Formula & System & Theory & TS bond length of the new Ti-O bond [Å] & H-O distance at the transition state (a bond that the reaction forms, shorter of two) [Å] & H-O distance at the transition state (a bond that the reaction forms, longer of two) [Å] & Transition-state O-H bond length, shorter of the two bonds broken [Å] & Interatomic O-H distance at the TS for the longer of two bonds that break [Å] & Saddle-point distance R(Ti···O) of the bond broken in the reaction [Å] \\
\hline
(101)-oriented alpha-cristobalite SiO$_{2}$ with a silanol number of 4.9 OH/nm2 (all single silanols) & reaction O-Ti(C5Me5)(OMe)2* + H2O → O-Ti(C5Me5)(OH)(OMe)* + MeOH (co-reactant's ligand exchange; following O-H* + Ti(C5Me5)(OMe)3 → O-Ti(C5Me5)(OMe)2* + MeOH; the grafted Ti is bonded to one O of the surface), 1.63 nm² cell & r2SCAN+rVV10 & 2.25 & 1.08 & 1.37 & 1.07 & 1.36 & 2.08 \\